Calculated properties

Crystal  Symmetry  Case  Theory  Remark  Isotropic hyperfine coupling constant of ¹⁷⁷Hf [MHz]  Axial part (A∥ − A_iso)/2 of the ¹⁷⁷Hf hyperfine tensor [MHz]
HfO2  Pca21  Ta on Hf's site, charge -1, spin 1, about C1 symmetry, nucleus: Hf with 7 O at 2.05 to 2.26 Å, 3.51 Å from the atom with the most spin  DD-PBE0 on HSE06 geometries  hardly checked against measurements for such a metal; the electron may be partly the host's own; the isotropic part lacks core polarization  5.66  0.22
Hf1 O4 Zr1  Pc  complex formed by yttrium incorporated on the hafnium sublattice and an interstitial hydrogen atom (Y_Hf–H_i), polar orthorhombic phase, Hf and Zr in alternate (001) planes, charge -1, spin 1/2, about C1 symmetry, nucleus: Hf with 7 O at 2.06 to 2.20 Å, 3.38 Å from the atom with the most spin  r²SCAN on HSE06 geometries  hardly checked against measurements for such a metal; this charge is never the stable one; the isotropic part lacks core polarization  -10.1  1.37